Calculated properties

| Formula | Case | Method | Remark | ⟨d(Mg–C)⟩ over 4 C neighbors of the defect Mg [Å] |
|---|---|---|---|---|
| 4H-carborundum | Ti-for-Si substitution next to a Mg-for-Si substitution, 4H host, C1-symmetric defect of net charge 0 | RPBE at r²SCAN's lattice | the ground state's spin is unsure | 2.100 |